First-principles data

Compound & Symmetry & Functional & Formation energy from the elements [eV atom⁻¹] \\
\hline
W$_{3}$Fe$_{2}$SiC$_{3}$ & Amm2 & r2SCAN & -0.04 \\
RbTl5S3 & Cm & r2SCAN+rVV10 & -0.57 \\
Li$_{7}$Ni$_{2}$Rh$_{5}$B$_{4}$ & Amm2 & r2SCAN & -0.38 \\
BaZn2As2 & P-3m1 & r2SCAN+rVV10 & -0.80 \\
rhombohedral MnAgF3 & R-3, #148 & r2SCAN+U & -2.21 \\
NaTi$_{2}$O$_{4}$ & Fd$\bar{3}$m & r2SCAN & -2.99 \\
CuInGaO4 & R3m & r2SCAN & -1.55 \\
Sr$_{2}$ZrNbO$_{6}$ & P2$_{1}$/c & PBEsol & -3.13 \\